With r2SCAN, we obtain for a (001)-oriented surface of C3HfZr2 (Immm, #71) a surface energy of 1.77 J/m2.